First-principles data

Ba2Pd4P2SbAs (I4mm); GGA-PBEsol; enthalpy of mixing ΔH_mix from the P4mm end members BaPd2PAs and BaPd2PSb 10.64 meV atom⁻¹
Ti4CN (F222); AM05; calculated energy gap 0.00 eV